Formula; System; Method; Remark; Principal ⁹¹Zr hyperfine value (smallest in size) [MHz]; Principal ⁹¹Zr hyperfine value (middle in size) [MHz]; Principal ⁹¹Zr hyperfine value (largest in size) [MHz]
baddeleyite (ZrO2); C-on-O substitution next to a F-on-O substitution, charge 0, spin 1/2, on the O site with 4 Zr at a mean 2.21 Å and the O site with 3 Zr at a mean 2.09 Å, about C1 symmetry, nucleus: Zr with 5 O at 2.09 to 2.17 Å, 1 F at 2.22 Å and 1 C at 2.24 Å, 2.24 Å from the atom with the most spin; HSE06 hybrid DFT; "this charge is never the stable one; the isotropic part is numerically unsure by about 3 MHz; the isotropic part lacks core polarization"; -42.8; -45.1; -82.0